{"compound": "RuCl4 adsorbed on Ru(0001)", "method": "rev-vdW-DF2", "vibrational zero-point energy change accompanying adsorption [eV]": 0.03, "net QTAIM charge on the adsorbate [e]": -1.13, "adsorption-induced work function change at a coverage of one adsorbate per 1.02 nm² [eV]": -0.20, "highest-frequency harmonic mode of the adsorbate [cm^-1]": 282}